Computed values

AlTlLi$_{2}$S$_{4}$ (space group Pmn2$_{1}$) | r2SCAN+rVV10 | energy of formation: -1.11 eV/atom
La7Cu (space group P-6m2) | r²SCAN | energy of formation: 0.01 eV/atom
CaTaO$_{2}$N (calcium tantalum oxynitride) (space group Cc) | r²SCAN | energy of formation: -2.66 eV/atom
MnGeAs$_{2}$ (manganese germanium diarsenide) (space group I-42d) | r²SCAN | energy of formation: -0.19 eV/atom
NbSbO4 (space group C2/c) | r²SCAN | energy of formation: -2.29 eV/atom
Ba2GaSbO6 (space group Fm-3m) | r²SCAN | energy of formation: -2.42 eV/atom
BiAu$_{4}$Ca$_{2}$Ba (space group Pmmm) | r²SCAN | energy of formation: -0.79 eV/atom
SnNb$_{2}$O$_{6}$ (tin niobate) (space group R3) | r²SCAN | energy of formation: -2.56 eV/atom
SbTe$_{2}$ (space group P-3m1) | r2SCAN+rVV10 | energy of formation: -0.04 eV/atom
IrMg$_{2}$H$_{7}$ (space group Fm-3m) | r²SCAN | energy of formation: -0.22 eV/atom
V$_{2}$ZrH$_{3}$ (space group Cc) | r²SCAN | energy of formation: -0.36 eV/atom
LiGe$_{2}$As$_{3}$ (space group Cc) | HSE | energy of formation: -0.19 eV/atom
SnSr$_{3}$Te$_{4}$ (space group Fmm2) | r2SCAN+rVV10 | energy of formation: -1.58 eV/atom
GaY$_{3}$O$_{6}$ (space group Cmc2$_{1}$) | r²SCAN | energy of formation: -3.45 eV/atom
Cs3Sb2I6Cl3 (space group P3m1) | r2SCAN+rVV10 | energy of formation: -1.24 eV/atom
ThCl (thorium monochloride) (space group R-3m) | r²SCAN | energy of formation: -1.40 eV/atom
Cu$_{6}$GeWS$_{8}$ (space group F-43m) | r²SCAN | energy of formation: -0.48 eV/atom
cotunnite-type CaCl2 (space group Pnma) | r2SCAN+rVV10 | energy of formation: -2.78 eV/atom; vs expt.: CaCl2 (hydrophilite, Pnnm): formation enthalpy -795.8 kJ/mol, or -2.749 eV/atom (298.15 K)
Pt2HgZn (space group P4/mmm) | GGA-PBE | energy of formation: -0.27 eV/atom
CoNi2BeSi2 (space group P-3m1) | r²SCAN | energy of formation: -0.44 eV/atom
NbSeS (space group Cm) | r²SCAN | energy of formation: -1.07 eV/atom
Ag$_{2}$CaTe$_{2}$ (space group P-3m1) | r2SCAN+rVV10 | energy of formation: -0.80 eV/atom
Al$_{6}$Li$_{5}$H$_{4}$ (space group R-3m) | r2SCAN+rVV10 | energy of formation: -0.24 eV/atom
PbI$_{2}$ (lead iodide) (space group I4$_{1}$/amd) | r2SCAN+rVV10 | energy of formation: -0.68 eV/atom; vs expt.: PbI2 (P-3m1): formation enthalpy -175.48 kJ/mol, or -0.60624 eV/atom (298 K)
TiTeS (space group P3m1) | vdW-DF3-opt2 | energy of formation: -1.08 eV/atom
Zr4H15 (space group I-43d) | r²SCAN | energy of formation: -0.40 eV/atom
V$_{2}$HgTeO$_{8}$ (space group P-4) | r²SCAN | energy of formation: -1.74 eV/atom
Zn$_{2}$SeBr$_{2}$ (space group P-4m2) | HSE06+D3 | energy of formation: -0.93 eV/atom
Ba$_{4}$Sb$_{3}$Te$_{5}$F$_{7}$ (space group P3m1) | r2SCAN+rVV10 | energy of formation: -2.47 eV/atom
NiTa$_{2}$H$_{2}$ (space group I4cm), NM calculation | r²SCAN | energy of formation: -0.24 eV/atom
Sc$_{2}$Te$_{3}$ (scandium(III) telluride) (space group R-3c), NM calculation | r2SCAN+rVV10 | energy of formation: -1.41 eV/atom
Na$_{3}$NO$_{4}$ (sodium orthonitrate) (space group Cm) | r²SCAN | energy of formation: -1.09 eV/atom